Simulation summary

Formula, Symmetry, System, Theory, Relative energy vs. the Cm ordering with 52% heteroatomic pairs [meV per atom]
Ga7P4Sb3, Cm, Cm order with 48% unlike pairs, PET-OMAD-S+D3(BJ) (machine-learned potential), -1.838